First-principles data

Within r2SCAN+rVV10, Co3TiS5 (space group P-3m1, trigonal) is found to have a ρ_calc of 4.75 g/cm^3, an E_hull (compound itself excluded from the hull) of 15 meV/atom, a cohesion energy of 4.76 eV per atom and a N(E_F) of 0.14 per eV per atom.
Ta3Au2 (space group I4/mmm, tetragonal) (without spin polarization) was studied in r²SCAN, where its ρ_calc equals 17.72 g/cm^3, its cohesion energy equals 6.31 eV per atom and its N(E_F) equals 0.622 per eV per atom.
Within r2SCAN+rVV10, CuAl2Sn2P5 (space group P1) is found to have a ρ_calc of 3.93 g/cm^3, an E_hull (compound itself excluded from the hull) of 23 meV/atom and a cohesion energy of 3.97 eV per atom.
Within r2SCAN+rVV10, Co2Au2Se5 (space group P63/mmc, hexagonal) is found to have a ρ_calc of 8.86 g/cm^3, an E_hull (compound itself excluded from the hull) of 150 meV/atom, a cohesion energy of 3.57 eV per atom and a N(E_F) of 0.53 per eV per atom.
Within r²SCAN, Fe3GaO6 (space group Pna21, orthorhombic) is found to have a ρ_calc of 5.27 g/cm^3, an E_hull (compound itself excluded from the hull) of 27 meV/atom and a cohesion energy of 5.15 eV per atom.
Within r2SCAN+D4, orthorhombic Bi5O7I is found to have a ρ_calc of 8.43 g/cm^3 and an E_hull (compound itself excluded from the hull) of -10 meV/atom.
Ti3As4 (space group I-43d, cubic) was studied in r2SCAN+rVV10, where its ρ_calc equals 6.29 g/cm^3, its cohesion energy equals 4.57 eV per atom and its N(E_F) equals 0.283 per eV per atom.
Mg2SnGeO6 (space group P-31c) (no spin) was studied in r2SCAN+U+rVV10, where its ρ_calc equals 5.28 g/cm^3.